When Rh self-diffusion along the Σ3 (111)[1-10] symmetric tilt grain boundary in fcc Rh is calculated with GGA-PBEsol (remark: the same calculation in r2SCAN missed its lab check), the VFE of Rh is 1.86 eV and the self-interstitial formation energy E_f^SIA of Rh is 6.99 eV.